{"compound": "NaMo6Se6S2", "space_group": "R-3", "method": "r2SCAN, from the Fermi surface", "mean plasma frequency [eV]": 1.08}
{"compound": "CsSn2F5", "space_group": "Imm2", "method": "HSE06 hybrid DFT", "calculated least direct gap [eV]": 4.57}